DFT results

α-cristobalite SiO2(101) with 4.9 single silanols per nm², C atom (in C9H17HfN2; bonded to 3 H and N; one of 4 alike) of the adsorbed product of the step O-H* + HfCp(NMe2)3 → O-Hf(C5H5)(NMe2)2* + HNMe2, coverage 0.61 per nm²; r2SCAN ΔSCF on r2SCAN+rVV10 geometries (remark: not checked against measurements; the product may have lower forms); ΔBE(C 1s) vs. C bonded to 3 H and 1 N in HfCp(NMe2)3(g) 0.36 eV; initial-state shift ΔE_init(C 1s) relative to C bonded to 3 H and N in a free CpHf(NMe2)3 molecule 0.75 eV; C 1s binding energy shift due to final-state effects (reference: C attached to 3 H and one N in an isolated CpHf(NMe2)3 molecule) -0.39 eV